| crystal | system | functional | remark | E(TS) − E(adsorbed reactants) [eV] | ΔE_TS (vs. separated reactants) [eV] | E(TS) − E(adsorbed products) [eV] | overall E_a (max. rise from any state to a later state, incl. desorption) [eV] |
|---|---|---|---|---|---|---|---|
| α-cristobalite SiO2(101) with a single-silanol surface concentration of 4.9 × 10¹⁴ cm⁻² | reaction O-H* + SiH2(NEt2)2 → O-SiH(NEt2)2* + H2 (first ligand exchange), 1.63 nm² surface cell | RPBE//r²SCAN+rVV10 | r2SCAN+rVV10 missed its lab check on barriers | 1.47 | 1.68 | 2.03 | 1.68 |
| H-terminated Si(100)-(2×1) with one H per dimer atom | reaction Si-H* + AlMe2(OiPr) → Si-Me* + AlHMe(OiPr) (ligand's swap with surface hydrogen), 1.18 nm² surface cell | HSE06-D3(BJ)//r²SCAN+rVV10 with a ωB97M-V cluster correction | not checked against measurements | 1.17 | 0.55 | 0.98 | 1.17 |